Crystal & System & Method & Remark & Electron barrier [eV] & Hole barrier [eV] \\
\hline
hexagonal molybdenum ditelluride (0001) with a copper dialuminide (110) overlayer & - & r2SCAN+rVV10 with HSE06 band edges & this method failed a lab check: a barrier's change between two metals on one substrate & 0.29 & 0.92 \\
vanadium aluminum carbide/cadmium telluride (001) interface & - & r2SCAN with HSE06 band edges & this method failed its lab check & 0.83 & 0.42 \\
Si(111)/IrSi(001) heterointerface with Sb atoms occupying Si sites & 1.3×10¹⁴ cm⁻² & r2SCAN & an idealized interface; this method failed its lab check & 0.14 & 0.64 \\
cubic cadmium selenide (110) with a tetragonal molybdenum dioxide (100) overlayer & - & r2SCAN+rVV10 with HSE06 band edges & this method failed a lab check: a barrier's change between two metals on one substrate & 0.24 & 1.15 \\